Simulation summary

Crystal	Space group	Theory	Result	lab value
Ba₂SrCaS₄	P2/m	r2SCAN+rVV10 and r2SCAN	frequency of the most intense IR-active phonon 167 cm-1; maximum IR mode intensity 682 km/mol; total integrated IR intensity 3115 km/mol; highest LO frequency of the IR-active modes 292 cm-1	-
Bi₇O₅F₁₁	C2	r²SCAN	frequency of the most intense IR-active phonon 161 cm-1; maximum IR mode intensity 1243 km/mol; total integrated IR intensity 13458 km/mol; highest LO frequency of the IR-active modes 617 cm-1	-
Ba₃YRhO₆	R3̄c	r²SCAN	frequency of the most intense IR-active phonon 386 cm-1; maximum IR mode intensity 1872 km/mol; total integrated IR intensity 7110 km/mol; highest LO frequency of the IR-active modes 562 cm-1	-
Mg₂ZnSe₂S	Cmc2₁	r²SCAN	frequency of the most intense IR-active phonon 264 cm-1; maximum IR mode intensity 385 km/mol; total integrated IR intensity 1742 km/mol; highest LO frequency of the IR-active modes 377 cm-1	-
SrZrSe3	Pnma	r2SCAN+rVV10 and r2SCAN	frequency of the most intense IR-active phonon 120 cm-1; maximum IR mode intensity 862 km/mol; total integrated IR intensity 2118 km/mol; highest LO frequency of the IR-active modes 276 cm-1	-
CsTi₃O(PO₄)(P₂O₇)₂	Cm	r²SCAN	frequency of the most intense IR-active phonon 1060 cm-1; maximum IR mode intensity 4535 km/mol; total integrated IR intensity 40541 km/mol; highest LO frequency of the IR-active modes 1266 cm-1	-
KBS4O12Cl4	Cc	r²SCAN	frequency of the most intense IR-active phonon 935 cm-1; maximum IR mode intensity 1275 km/mol; total integrated IR intensity 10331 km/mol; highest LO frequency of the IR-active modes 1419 cm-1	-
GdPS	Pnma	r2SCAN and PBEsol	frequency of the most intense IR-active phonon 234 cm-1; maximum IR mode intensity 309 km/mol; total integrated IR intensity 1023 km/mol; highest LO frequency of the IR-active modes 392 cm-1	-
Cu₂MgGeSe₄	I4̄2m	r²SCAN	frequency of the most intense IR-active phonon 267 cm-1; maximum IR mode intensity 499 km/mol; total integrated IR intensity 1344 km/mol; highest LO frequency of the IR-active modes 303 cm-1	-
divanadium trioxide	P1̄	r2SCAN+U and HSE06	frequency of the most intense IR-active phonon 478 cm-1; maximum IR mode intensity 1339 km/mol; total integrated IR intensity 4769 km/mol; highest LO frequency of the IR-active modes 731 cm-1	-
caesium uranyl chloride	C2/m	r2SCAN+rVV10 and r2SCAN	frequency of the most intense IR-active phonon 906 cm-1; maximum IR mode intensity 801 km/mol; total integrated IR intensity 1661 km/mol; highest LO frequency of the IR-active modes 938 cm-1	-
AgMo(SO4)2	C2/m	r2SCAN+U and HSE06	frequency of the most intense IR-active phonon 978 cm-1; maximum IR mode intensity 3219 km/mol; total integrated IR intensity 9216 km/mol	-
Ga2AlN3	Imm2	r²SCAN	frequency of the most intense IR-active phonon 593 cm-1; maximum IR mode intensity 1598 km/mol; total integrated IR intensity 5590 km/mol; highest LO frequency of the IR-active modes 815 cm-1	-
GaMoF6	R-3	r2SCAN+U and HSE06	frequency of the most intense IR-active phonon 522 cm-1; maximum IR mode intensity 1007 km/mol; total integrated IR intensity 2434 km/mol; highest LO frequency of the IR-active modes 648 cm-1	-
tricalcium diantimonide	P3̄m1	r2SCAN+rVV10 and r2SCAN	frequency of the most intense IR-active phonon 192 cm-1; maximum IR mode intensity 505 km/mol; total integrated IR intensity 1384 km/mol; highest LO frequency of the IR-active modes 224 cm-1	-
AlSiP₃	Pnma	r²SCAN	frequency of the most intense IR-active phonon 483 cm-1; maximum IR mode intensity 464 km/mol; total integrated IR intensity 2765 km/mol; highest LO frequency of the IR-active modes 508 cm-1	-
Zn₃Te₂Se	Cc	r2SCAN+rVV10 and r2SCAN	frequency of the most intense IR-active phonon 183 cm-1; maximum IR mode intensity 146 km/mol; total integrated IR intensity 916 km/mol; highest LO frequency of the IR-active modes 229 cm-1	-
ErCuW₂O₈	P1̄	r²SCAN	frequency of the most intense IR-active phonon 794 cm-1; maximum IR mode intensity 2794 km/mol; total integrated IR intensity 11016 km/mol; highest LO frequency of the IR-active modes 915 cm-1	-
lithium borofluoride	P3₁21	r²SCAN	frequency of the most intense IR-active phonon 1046 cm-1; maximum IR mode intensity 1142 km/mol; total integrated IR intensity 2388 km/mol; highest LO frequency of the IR-active modes 1162 cm-1	-
ilmenite-type lithium metaniobate	-	r²SCAN	frequency of the most intense IR-active phonon 595 cm-1; maximum IR mode intensity 1979 km/mol; total integrated IR intensity 5412 km/mol; highest LO frequency of the IR-active modes 825 cm-1	-
NiGeF₆	P3̄1c	r2SCAN+U and HSE06	frequency of the most intense IR-active phonon 587 cm-1; maximum IR mode intensity 447 km/mol; total integrated IR intensity 2018 km/mol; highest LO frequency of the IR-active modes 691 cm-1	-
Mo₃Se₂S₄	P6̄m2	r2SCAN+rVV10 and r2SCAN	frequency of the most intense IR-active phonon 294 cm-1; maximum IR mode intensity 97.6 km/mol; total integrated IR intensity 180 km/mol; highest LO frequency of the IR-active modes 465 cm-1	-
BaMnSi₃O₉	P6̄c2	r2SCAN+U and HSE06	frequency of the most intense IR-active phonon 927 cm-1; maximum IR mode intensity 4139 km/mol; total integrated IR intensity 13399 km/mol; highest LO frequency of the IR-active modes 1114 cm-1	-
BaRu2Xe5F22	Fmmm	r2SCAN and HSE06	frequency of the most intense IR-active phonon 656 cm-1; maximum IR mode intensity 997 km/mol; total integrated IR intensity 6965 km/mol; highest LO frequency of the IR-active modes 691 cm-1	-
silver pyrotungstate	P1̄	r²SCAN	frequency of the most intense IR-active phonon 722 cm-1; maximum IR mode intensity 2050 km/mol; total integrated IR intensity 10281 km/mol; highest LO frequency of the IR-active modes 1003 cm-1	-
Cs3Er2I9	P63/mmc	r2SCAN+rVV10 and r2SCAN	frequency of the most intense IR-active phonon 156 cm-1; maximum IR mode intensity 334 km/mol; total integrated IR intensity 793 km/mol; highest LO frequency of the IR-active modes 168 cm-1	-
La₂N₂Te	C2/c	r²SCAN	frequency of the most intense IR-active phonon 297 cm-1; maximum IR mode intensity 1216 km/mol; total integrated IR intensity 4605 km/mol; highest LO frequency of the IR-active modes 494 cm-1	-
CaSnVO5	C2/c	r2SCAN+U and HSE06	frequency of the most intense IR-active phonon 706 cm-1; maximum IR mode intensity 1294 km/mol; total integrated IR intensity 7250 km/mol; highest LO frequency of the IR-active modes 854 cm-1	-
Na₂BO₂(OH)	Pnma	r²SCAN	frequency of the most intense IR-active phonon 2536 cm-1; maximum IR mode intensity 2155 km/mol; total integrated IR intensity 5908 km/mol; highest LO frequency of the IR-active modes 2696 cm-1	-
10H-zinc monosulfide	P6₃mc	r²SCAN	frequency of the most intense IR-active phonon 273 cm-1; maximum IR mode intensity 352 km/mol; total integrated IR intensity 536 km/mol; highest LO frequency of the IR-active modes 342 cm-1	ZnS (zincblende, F-43m): zone-centre LO phonon 43.2 meV, or 348 cm⁻¹ (4 K)
Rb5Fe3O6	I-42d	r2SCAN+U and HSE06	frequency of the most intense IR-active phonon 608 cm-1; maximum IR mode intensity 1661 km/mol; total integrated IR intensity 5948 km/mol; highest LO frequency of the IR-active modes 722 cm-1	-
Ti₂Ru₃Sb₂	R3m	r²SCAN	frequency of the most intense IR-active phonon 231 cm-1; maximum IR mode intensity 3393 km/mol; total integrated IR intensity 7524 km/mol; highest LO frequency of the IR-active modes 308 cm-1	-